compound, symmetry, case, method, result
orthorhombic Nb3C, "Pmmn, No. 59", dilute Mn solute, r2SCAN, heat of solution of Mn 0.98 eV; heat of solution of Mn at saturation 1.04 eV; change of volume by one atom of Mn -4.6 Å³
monoclinic Hf4InN, "P2/m, No. 10", dilute Mn solute, r2SCAN, heat of solution of Mn 0.30 eV; heat of solution of Mn at saturation 0.57 eV; change of volume by one atom of Mn -3.5 Å³
orthorhombic HfNbC, "Pmn2_1, No. 31", dilute Mn solute, r2SCAN, heat of solution of Mn 1.31 eV; heat of solution of Mn at saturation 1.38 eV; change of volume by one atom of Mn -3.8 Å³
tetragonal V2FeB2, "P4/mbm, No. 127", dilute Mn solute, r2SCAN, heat of solution of Mn -0.05 eV; heat of solution of Mn at saturation -0.05 eV; change of volume by one atom of Mn -0.9 Å³
epsilon-Ag3Sn, -, dilute Mn solute, r2SCAN, heat of solution of Mn 0.08 eV; heat of solution of Mn at saturation 0.19 eV; change of volume by one atom of Mn -1.3 Å³; binding energy of Mn with a vacancy 0.01 eV
C40 TiSi2, -, dilute Mn solute, r2SCAN, heat of solution of Mn -0.36 eV; heat of solution of Mn at saturation 0.37 eV; change of volume by one atom of Mn -5.8 Å³
cubic ScZr3N, "Pm-3m, No. 221", dilute Mn solute, r2SCAN, heat of solution of Mn -0.19 eV; heat of solution of Mn at saturation 0.07 eV; change of volume by one atom of Mn -5.7 Å³
monoclinic Mo5C2, "C2/c, No. 15", dilute Mn solute, r2SCAN, heat of solution of Mn 0.22 eV; heat of solution of Mn at saturation 0.22 eV; change of volume by one atom of Mn -1.7 Å³
Zr6Ga2C, P21/c, dilute Mn solute, r2SCAN, heat of solution of Mn 0.16 eV; heat of solution of Mn at saturation 0.42 eV; change of volume by one atom of Mn -1.0 Å³